Computed values

amorphous SiO2 surface with an OH density of 4.1 nm⁻², reaction C2H3O2* + H2 → AcOH + H* at a full inhibitor layer of acetic acid (bound by AcOH + OH* → C2H3O2* + H2O; 3.4 per nm²), 1.45 nm² supercell, gas pressure 10 Pa by transition-state theory on r2SCAN+rVV10 (remark: this method missed its lab check on layers' densities and losses; one patch of a glass that a learned potential made; the slab has a lower form) => log10 k_des (k_des in s⁻¹) for the gaseous product at 250 °C 12.5, log10 of the probability of reaction per gas-surface collision at 250 °C -19.0
amorphous TiO2 surface with an OH density of 4.1 nm⁻², reaction C6H6N* + H* → aniline at a full inhibitor layer of aniline (bound by aniline + OH* → C6H6N* + H2O; 2.7 per nm²), 1.46 nm² supercell by transition-state theory on r2SCAN+rVV10 (remark: this method missed its lab check on layers' densities and losses; one patch of a glass that a learned potential made) => log10 k_des (k_des in s⁻¹) for the gaseous product at 250 °C 5.7